Computed values

When cyclo[C(CH2CH3)(SiCl2)CHCHCHCH]* on Si-terminated CoSi2(111) is calculated with rev-vdW-DF2, the Si-Cl bond length of the adsorbed species is 2.12 angstrom.